Calculated properties

| Crystal | Space group | Case | Method | Energy quantum of the softest of the three localised oxygen vibrations with the host held fixed [meV] | Energy quantum of the second-highest of the three localised oxygen vibrations with the host held fixed [meV] | Highest O vibrational frequency ħω in the rigid-lattice approximation [meV] |
|---|---|---|---|---|---|---|
| molybdenum silicide MoSi2 | I4/mmm | V_Si–O complex, O with 2 Si and 1 Mo neighbors | r²SCAN | 44 | 47 | 59 |